Calculated properties

According to RPBE, Si_Al at the Σ5 (210)[001] STGB of CsCl-type RuAl (one solute atom per 1.19 nm²) (remark: not checked against measurements) has a min E<sub>seg</sub> vs. substitutional solute in bulk RuAl (E<sub>seg</sub> < 0: segregation favored) of -0.37 eV.

According to RPBE, P substituting for Al at the metastable form of the coincidence interface of RuAl(110) with O-terminated α-quartz SiO2(0001) (one solute atom per 1.26 nm², matched at 10:6 surface cells, rotated by 0°, SiO2 strained by 1.1% and -1%) (remark: not checked against measurements; an idealized interface, with no sites tried inside the SiO2; the partner has distorted; the clean interface may be only metastable; the host has moments that may be an artifact; the interface was relaxed in a higher electronic state) has a min E<sub>seg</sub> vs. substitutional solute in bulk RuAl (E<sub>seg</sub> < 0: segregation favored) of -0.51 eV.

According to r²SCAN, Ru-for-Al substitution at the CSL interface of RuAl(110) and 3C-SiC(111) (Si-terminated) (one antisite atom per 1.64 nm², matched at 13:20 surface cells, rotated by 16.1°, SiC strained by 0.8% and -1.3%) (remark: not checked against measurements; an idealized interface, with no sites tried inside the SiC; the host has moments that may be an artifact) has a min E<sub>seg</sub> vs. substitutional solute in bulk RuAl (E<sub>seg</sub> < 0: segregation favored) of -0.56 eV.

According to r²SCAN, Al substituting for Ru at the coincidence interface of RuAl(110) with N-terminated TiN(111) (one antisite atom per 1.64 nm², matched at 13:21 surface cells, rotated by 11.3°, TiN strained by 1.7% and -1.2%) (remark: not checked against measurements; an idealized interface, with no sites tried inside the TiN) has a min E<sub>seg</sub> vs. substitutional solute in bulk RuAl (E<sub>seg</sub> < 0: segregation favored) of -1.34 eV.